First-principles data

| Crystal | Space group | Theory | Remark | ΔH_f [eV/atom] |
|---|---|---|---|---|
| rhombohedral ordered Ge0.5Si0.5C | R3m | SCAN | doubtful: it includes the strain energy of another functional's geometry | 0.3 |
| orthorhombic Pd2PtAu2Ag | Amm2 | PET-OMat-S (machine-learned potential) | - | 0.0 |